With r2SCAN-D4//ωB97X-D3(BJ), we obtain for dissociative ionization of gaseous Mo(CO)5(OH2) by electron impact to give Mo(CO)4(OH2) + CO⁺ + 2 e⁻ (remark: not checked against measurements) a thermochemical reaction threshold ΔE(0 K) of 15.42 eV.
With PBEsol ΔSCF on r2SCAN+rVV10 geometries, we obtain for a surface Si atom (bonded to 3 O, and to C of the adsorbate; 1.0 Å below the adsorbate-free surface's top heavy atom) beside reacted CH2 (turned into CH3O (with OH from the slab, on Si)) on α-quartz SiO2(0001) with a geminal silanol surface concentration of 9.7 × 10¹⁴ cm⁻² (surface coverage 0.70 nm⁻²) (remark: its lab check passed, but had no case like this; other products may be lower) a Si 2p3/2 BE (vs. E_vac of the adsorbate-free surface, one-point calibration to experiment) of 107.87 eV and a Si 2p3/2 CLS relative to the substrate component of -0.57 eV.